Calculated properties

We ran RPBE on Ru substituting for Cu at the Σ5 (310)[001] symmetric tilt grain boundary in θ-CuAl2 (one solute atom per 0.91 nm²) (remark: not checked against measurements) and found that its solute segregation energy to the energetically preferred site from a substitutional site in bulk CuAl2 (negative if bound) is -0.05 eV.